## CaLa3Te4 (Cmmm), neutral Ca-on-La antisite (site 1 of 2), 32-atom cell
r²SCAN+D4+SOC results
average DOS within approximately ±0.4 eV of the Fermi level: 0.531 states/eV per atom

## Sn2GeSi9 (Pmm2), neutral V(Ge), 48-atom cell, from the pure elements
r2SCAN results
remark: doubtful: a label or description may not fit the structure that was computed
formation energy E_f: 1.81 eV

## InGa2AsSb2 (P3m1), Se substituting for Sb (next to 1 Ga and 3 In), 1 in 8
PBEsol results
substitution energy E_sub: -0.64 eV

## Sn4GeSi7 (Cm), neutral Sn vacancy (site 4 of 4), 36-atom cell, from the pure elements
r²SCAN+SOC results
remark: doubtful: it includes the strain energy of another functional's geometry
formation energy E_f: 0.86 eV

## MnSbTe (P3m1), isolated sheet, 1 layer
rVV10 results
average DOS within approximately ±0.2 eV of the Fermi level: 0.531 states/eV per atom
degree of spin polarisation around EF: -7.82 %
largest local magnetic moment (spin contribution): 2.948 μ_B

## Ag3MnP2O8 (P-1), neutral P vacancy, 42-atom cell
HSE06 results
remark: doubtful
mean outward relaxation of the nearest neighbours around the defect: 0.375 angstrom
largest displacement magnitude among host-lattice atoms: 1.530 angstrom

## HfBiTe (R-3m), isolated sheet, 3 layers
optB88-vdW results
average DOS within approximately ±0.2 eV of the Fermi level: 0.466 states/eV per atom

## In5Ga3As3Sb5 (Cm), neutral V(In) (site 4 of 5), 32-atom cell
r2SCAN results
mean outward relaxation of the nearest neighbours around the defect: -0.363 angstrom
largest displacement magnitude among host-lattice atoms: 0.415 angstrom

## YScNb2Ge2 (P4mm)
PBEsol results
average DOS within approximately ±0.4 eV of the Fermi level: 0.808 states/eV per atom

## BaPt2CuGa4 (R-3m)
r²SCAN+SOC results
average DOS within approximately ±0.2 eV of the Fermi level: 0.401 states/eV per atom

## NaPdPS4 (Fmmm), neutral Pd interstitial, 28-atom cell
r2SCAN results
largest displacement magnitude among host-lattice atoms: 1.622 angstrom

## Hf5ZrGa2O2 (Amm2)
SevenNet-l3i5 (machine-learned potential) results
atomic volume: 16.9 Å^3/atom

## SrCu4Sn2 (I4/mcm), Eu substituting for Sr, 1 in 4
PBEsol results
average DOS within approximately ±0.4 eV of the Fermi level: 0.510 states/eV per atom
degree of spin polarisation around EF: 43.20 %
net spin magnetisation per cell: 6.949 μ_B
largest local magnetic moment (spin contribution): 6.815 μ_B

## Y2CuAs2 (P6_3/mmc), (11-20) slab, 6.1 Å film
PBEsol results
surface energy σ: 1.45 J/m^2

## MnNiSn (F-43m), (110) surface, 10.2 Å film
HSE06 results
remark: doubtful
degree of spin polarisation around EF: -2.13 %

## Hf3Zr6N (Cmc2_1), (010) slab, 8.4 Å film
PBEsol results
average DOS within approximately ±0.2 eV of the Fermi level: 1.142 states/eV per atom

## CoSeBr (C2/m), isolated sheet, 4 layers
rVV10 results
conduction band minimum below the vacuum level: 4.96 eV

## Mg2Cu3Ga (P6_3/mmc), Hg(Ga), 1 in 6
MACE-MPA-0 (machine-learned potential) results
substitution energy E_sub: 0.83 eV

## BeTlSbCl6 (P3), isolated sheet, 2 layers
rev-vdW-DF2 results
cleavage energy Ecl: 0.50 J/m^2

## Ag5Al, (10-10)-oriented film, about 9 Å thick ({11-20} on the underlying hexagonal axes)
vdW-DF3-opt1 results
work function: 4.60 eV

## CdZn4Te5 (I-4), neutral V(Zn), 30-atom cell, from the pure elements
MACE-MPA-0 (machine-learned potential) results
formation energy E_f: 1.54 eV

## Fe2CrCSn (P4/mmm), Mn(Cr), 16.7% Mn
LDA results
average DOS within approximately ±0.4 eV of the Fermi level: 0.986 states/eV per atom
degree of spin polarisation around EF: -21.86 %
net spin magnetisation per cell: 15.58 μ_B
largest local magnetic moment (spin contribution): 1.494 μ_B

## W3MoSe5Te3 (P1), Sb substituting for Te (next to 3 W), 1 in 12
HSE06 results
theoretical largest spacing between adjacent energy levels near the Fermi level: 1.234 eV
theoretical HOMO-LUMO energy gap ΔEHL: 0.000 eV

## YInV2O8 (I-4m2), Mo(V) (site 2 of 2), 1 in 8
PBEsol results
substitution energy E_sub: 2.29 eV

## Ni6In2C (Fm-3m), neutral V(C), 36-atom cell
PBEsol results
average DOS within approximately ±0.4 eV of the Fermi level: 0.503 states/eV per atom

## Rb2YScS4 (P-3m1), (11-20) slab, 5.9 Å film
HSE06 results
average nearest-neighbor distance: 2.715 angstrom
slab thickness d between the centres of the outermost atoms: 4.997 angstrom
minimum interatomic distance: 2.415 angstrom

## GaAl3As2Sb2 (R3m), neutral V(Al) (site 3 of 3), 32-atom cell
r2SCAN results
mean outward relaxation of the nearest neighbours around the defect: -0.232 angstrom
largest displacement magnitude among host-lattice atoms: 0.242 angstrom

## Na2NiFeF7 (Imma), neutral Kr(i), 44-atom cell
r2SCAN results
remark: not the ground state
net spin magnetisation per cell: 28 μ_B
largest local magnetic moment (spin contribution): 4.266 μ_B

## KNi2Sb2P2 (Immm), (100) surface, 15.7 Å film
r2SCAN results
theoretical VBM–CBM gap: 0.00 eV

## NbAu2 (I4/mmm), (001) slab, 18.1 Å film
r2SCAN results
average nearest-neighbor distance: 2.862 angstrom
slab thickness d between the centres of the outermost atoms: 16.27 angstrom
minimum interatomic distance: 2.850 angstrom

## FePt3Ni4 (Immm), (010) slab, 7.5 Å film
r2SCAN results
surface energy σ: 2.31 J/m^2

## FrRuF6 (R-3m)
HISS results
largest local magnetic moment (spin contribution): 1.982 μ_B